Simulation summary

amorphous InGaZnO4 of low density (4.75 g/cm³), O atom (bonded to 1 In, 1 Ga and 1 Zn; 2.70 Å from the defect) at an O vacancy holding one H (charge +1; as H on metal; the missing O was bonded to 1 In, 1 Ga and 1 Zn; nearest metals In at 2.0 Å, Zn at 2.0 Å, Ga at 3.4 Å, In at 3.6 Å and Zn at 4.1 Å) / DFT-r2SCAN (remark: such values missed their lab check; a learned potential made the glass) / C_Q(¹⁷O) 5.07 MHz / η$_{Q}$ 0.06